DFT results

crystal & system & method & result \\
\hline
abstraction SiH2I2(g) + SiCl3(g) → SiH2I(g) + SiCl3I(g) & - & ωB97X-D3(BJ) & d(Si–I) of the new bond in the second product 2.39 angstrom; Mayer bond order (MBO) of the newly formed Si–I bond in the second product 1.24; Hirshfeld charge of the silicon atom in the second product 0.29 e \\
product complex of the gas-phase ligand exchange SiH2I2 + Al(N(CH3)2)3 → SiH2IN(CH3)2 + Al(N(CH3)2)2I & in the singlet electronic state & ωB97X-D3(BJ) & distance between the Si and I atoms whose bond is broken in the reaction 4.27 angstrom; Mayer bond order (MBO) of the Si–I bond cleaved during the reaction 0.00; distance between the Al and N atoms whose bond is broken in the reaction 1.97 angstrom; Mayer bond order (MBO) of the Al–N bond cleaved during the reaction 0.65; Si–N distance (bond formed in the reaction) 1.84 angstrom; MBO(Si–N) for the bond formed during the reaction 0.80 \\